Simulation summary

HSE06 at r2SCAN's lattice run on rock-salt magnesium oxide, B_Mg-F_O associate, q = +2, point group Cs finished: ⟨d(B–O)⟩ over 3 O neighbors of the defect B = 1.399 Å, ⟨d(F–Mg)⟩ over 3 Mg neighbors of the defect F = 2.114 Å